Calculated properties

Ga1 In1 O4 Zn1 (R3m), substitutional boron on the indium site, ordered model, charge +3, 1 unpaired electron, B relaxed off the site; GGA-PBEsol; length of each of the 2 shortest B–O contacts, counting neighbors of B and of its unrelaxed position 1.49 angstrom; spring constant for stretching between boron and each of the 2 closest oxygen atoms adjacent to it or to its initial position 9.3 eV/Å²; distance r(B–O) to the 3rd nearest of the O atoms adjacent to B or to its site before relaxation 1.50 angstrom; radial force constant for the 3rd shortest B–O contact (counting O atoms neighbouring B or its unrelaxed site) 7.8 eV/Å²; d(B–O) for the 4th closest O atom among the neighbours of B and of its initial site 1.54 angstrom; k_stretch(B–O) for the 4th closest O to B among those adjacent to it or to its initial site 6.7 eV/Å²